Q: What does ωB97X-D3(BJ) give for gaseous Mg(OH)(dmap)⁻ (doublet, anion of: (1-dimethylamino-2-propoxo)(hydroxo)magnesium) (remark: the ion is at best metastable)?
A: The shortest Mg-O distance (center to ligand) is 1.897 Å, the longest Mg-O distance (center to ligand) is 1.925 Å, the Mg-N distance is 2.259 Å, the smallest N-Mg-O angle is 82 degrees, the largest N-Mg-O angle is 95 degrees and the O-Mg-O angle is 123 degrees.

Q: What does r²SCAN+rVV10//rev-vdW-DF2 give for CH2CH2I adsorbed on Rh(111) precovered with 1.3 hfac per nm² (1.57 nm² cell, hfac: hexafluoroacetylacetonate) (remark: the same calculation in rev-vdW-DF2 missed its lab check on clean surfaces; an adsorbed state may be short-lived; the slab's lower magnetic state isn't used)?
A: The formation energy (against CH4(g), HI(g) and H2(g)) is 0.27 eV.

Task: estimate the rev-vdW-DF2 result for solid MnSn(CO)5Cl3 (molecular crystal, space group P21/c, 8 formula units per primitive cell).
Answer: shortest intermolecular Sn-O contact 3.71 Å

Q: What does r²SCAN give for an O atom (bonded to 1 In, 1 Ga and 2 Zn; 3.60 Å from the defect) at an O vacancy with one H 3.1 Å away (charge -1; as H on metal; the missing O was bonded to 3 Ga; the metals nearest to the vacant site are Ga at 1.6 Å, Ga at 2.3 Å, Ga at 2.6 Å, Ga at 3.0 Å and Zn at 3.2 Å) in amorphous In-Ga-Zn-O (In:Ga:Zn = 1:4:1) (remark: not checked against measurements; a learned potential made the glass; it may ionize in a larger cell; metals trap two of the electrons, and in HSE06 such forms are almost never as stable as charge +1; includes a lasting rearrangement of the glass; without the cell's charged background, about 0.2 eV higher per unit of positive charge; with the core hole its sign may differ)?
A: The initial-state O 1s binding-energy shift (relative to its element's mean in the defect-free film) is -0.26 eV and the initial-state O 1s binding-energy shift (relative to the same atom without the defect) is -0.46 eV.

Task: estimate the PBEsol on r²SCAN+rVV10 geometries result for perovskite BaTiO3:Sr,Hf (1 Sr_Ba + 1 Hf_Ti per 8 f.u.) (one quasi-random cell, stress-free, space group R3m, pseudocubic axes a ≤ b ≤ c) (remark: not checked against measurements).
Answer: mean Born effective charge of Ti along a 6.08 e, mean Born effective charge of Ti along b 6.08 e, mean Born effective charge of Ti along c 6.08 e, mean Born effective charge of Hf along a 6.60 e, mean Born effective charge of Hf along b 6.60 e and mean Born effective charge of Hf along c 6.60 e

Q: What does optB86b-vdW give for a Janus MoSSe homobilayer with atomic sequence S-Mo-Se-Se-Mo-S and stacking sequence AbA BcB from bottom to top (under a vertical pressure of 8 GPa, sites lettered from the bottom, anions in capitals) (remark: not checked against measurements)?
A: The valence band maximum relative to the vacuum above is -5.703 eV and the conduction band minimum relative to the vacuum above is -4.786 eV.

Task: estimate the r²SCAN+rVV10 result for originally adsorbate-free NiSi(010) (space group setting Pnma, shortest cell edge b) after an uptake of 0.9 O atoms/nm² (1.13 nm² cell) (remark: a rebuilt layer, which a real surface needn't reach; the starting surface has a lower form).
Answer: mean Bader charge (added O bonded to 2 Si) -1.63 e and mean O-Si bond length (added O bonded to 2 Si) 1.700 Å

Q: What does one-shot HSE06 on r²SCAN+rVV10 orbitals and geometries give for an unsupported 6-cation-layer HfO2 (100) slab cleaved from the cubic Fm-3m phase (with 1 H2O taken up on each face per 25 Å² cell) (remark: not checked against measurements)?
A: The energy of the crystal that it was cut from relative to the bulk monoclinic (P21/c) phase is 238.1 meV per cation.